Simulation summary

According to DFT (r2SCAN), LaMgAuZn2 (space group Imm2, No. 44) (remark: metallic, and in good metals electrons carry most of the heat) has a Pugh ratio (K/G) of 3.33, a longitudinal sound velocity of 3.60 km/s, a sound velocity vT (shear mode) of 1.66 km/s, a mean acoustic wave velocity of 1.88 km/s, a ΘD of 201 K and a κ_min of 0.50 W/(m·K).
At the DFT (r2SCAN) level, TlNbO4 (space group P2/c, No. 13) shows a Pugh ratio (K/G) of 3.08, a longitudinal sound velocity of 5.25 km/s, a sound velocity vT (shear mode) of 2.50 km/s, a mean acoustic wave velocity of 2.81 km/s, a ΘD of 357 K and a κ_min of 1.0 W/(m·K).
At the DFT (r2SCAN) level, Mg3Rh4As (space group I4/mmm) (remark: metallic, and in good metals electrons carry most of the heat) shows a Pugh ratio (K/G) of 1.90, a longitudinal sound velocity of 5.62 km/s, a sound velocity vT (shear mode) of 3.13 km/s, a mean acoustic wave velocity of 3.48 km/s, a ΘD of 427 K and a κ_min of 1.1 W/(m·K).
According to DFT (r2SCAN), Er6Ni2Sn (space group Immm) (remark: metallic, and in good metals electrons carry most of the heat) has a Pugh ratio (K/G) of 2.24, a longitudinal sound velocity of 3.31 km/s, a sound velocity vT (shear mode) of 1.75 km/s, a mean acoustic wave velocity of 1.95 km/s, a ΘD of 201 K and a κ_min of 0.45 W/(m·K).
At the DFT (r2SCAN) level, La4Si7 (space group C222_1, No. 20) (remark: metallic, and in good metals electrons carry most of the heat) shows a Pugh ratio (K/G) of 1.74, a longitudinal sound velocity of 5.27 km/s, a sound velocity vT (shear mode) of 3.00 km/s, a mean acoustic wave velocity of 3.34 km/s, a ΘD of 348 K and a κ_min of 0.77 W/(m·K).
According to DFT (r2SCAN), defect chalcopyrite ZnGa2S4 has a Pugh ratio (K/G) of 1.61, a longitudinal sound velocity of 4.99 km/s, a sound velocity vT (shear mode) of 2.91 km/s, a mean acoustic wave velocity of 3.23 km/s, a ΘD of 349 K and a κ_min of 0.79 W/(m·K).
According to DFT (r2SCAN), SrCa2MgAg4 (space group R-3m, No. 166) (remark: metallic, and in good metals electrons carry most of the heat) has a Pugh ratio (K/G) of 3.45, a longitudinal sound velocity of 2.88 km/s, a sound velocity vT (shear mode) of 1.32 km/s, a mean acoustic wave velocity of 1.49 km/s, a ΘD of 151 K and a κ_min of 0.36 W/(m·K).
At the DFT (r2SCAN) level, YPO4 (space group P2_1/c, No. 14) shows a Pugh ratio (K/G) of 2.06, a longitudinal sound velocity of 7.08 km/s, a sound velocity vT (shear mode) of 3.84 km/s, a mean acoustic wave velocity of 4.29 km/s, a ΘD of 568 K and a κ_min of 1.6 W/(m·K).
According to DFT (r2SCAN), Sc7Ir2Te2 (space group Imm2, No. 44) (remark: metallic, and in good metals electrons carry most of the heat) has a Pugh ratio (K/G) of 2.40, a longitudinal sound velocity of 4.50 km/s, a sound velocity vT (shear mode) of 2.33 km/s, a mean acoustic wave velocity of 2.61 km/s, a ΘD of 277 K and a κ_min of 0.65 W/(m·K).
According to r²SCAN+rVV10, As2S3 (space group R-3m) has a Pugh ratio (K/G) of 1.54, a longitudinal sound velocity of 4.42 km/s, a sound velocity vT (shear mode) of 2.61 km/s, a mean acoustic wave velocity of 2.89 km/s, a ΘD of 315 K and a κ_min of 0.72 W/(m·K). When As2S3 (amorphous) is measured, the longitudinal speed of sound is 2.58 km/s (290 K), the transverse speed of sound is 1.49 km/s (290 K) and the Debye temperature is 450 K (calorimetric, glass, from Cp-T curves up to Tg, ±50 K, heat capacity curves).
At the r²SCAN+rVV10 level, Sn2Se3 (space group R-3m, No. 166) (remark: metallic, and in good metals electrons carry most of the heat) shows a Pugh ratio (K/G) of 2.35, a longitudinal sound velocity of 3.06 km/s, a sound velocity vT (shear mode) of 1.59 km/s, a mean acoustic wave velocity of 1.78 km/s, a ΘD of 179 K and a κ_min of 0.40 W/(m·K).
According to DFT (r2SCAN), Hf3Fe2Cu (space group P4/mmm) (remark: metallic, and in good metals electrons carry most of the heat) has a Pugh ratio (K/G) of 2.29, a longitudinal sound velocity of 4.23 km/s, a sound velocity vT (shear mode) of 2.22 km/s, a mean acoustic wave velocity of 2.48 km/s, a ΘD of 293 K and a κ_min of 0.76 W/(m·K).
At the DFT (r2SCAN) level, CrRu3Al2 (space group Cmmm, No. 65) (remark: metallic, and in good metals electrons carry most of the heat) shows a Pugh ratio (K/G) of 1.79, a longitudinal sound velocity of 6.80 km/s, a sound velocity vT (shear mode) of 3.85 km/s, a mean acoustic wave velocity of 4.28 km/s, a ΘD of 540 K and a κ_min of 1.5 W/(m·K).
According to r²SCAN+rVV10, La6SbP2S3 (space group C2/m, No. 12) (remark: metallic, and in good metals electrons carry most of the heat) has a Pugh ratio (K/G) of 1.75, a longitudinal sound velocity of 4.92 km/s, a sound velocity vT (shear mode) of 2.80 km/s, a mean acoustic wave velocity of 3.11 km/s, a ΘD of 307 K and a κ_min of 0.64 W/(m·K).
According to DFT (r2SCAN), Y4Ni13C4 (space group Cmmm, No. 65) (remark: metallic, and in good metals electrons carry most of the heat) has a Pugh ratio (K/G) of 2.43, a longitudinal sound velocity of 6.02 km/s, a sound velocity vT (shear mode) of 3.11 km/s, a mean acoustic wave velocity of 3.48 km/s, a ΘD of 444 K and a κ_min of 1.3 W/(m·K).
At the r²SCAN+rVV10 level, C18H14N2O4Zn (space group C2/c, No. 15) shows a Pugh ratio (K/G) of 1.99, a longitudinal sound velocity of 2.91 km/s, a sound velocity vT (shear mode) of 1.59 km/s, a mean acoustic wave velocity of 1.78 km/s, a ΘD of 243 K and a κ_min of 0.71 W/(m·K).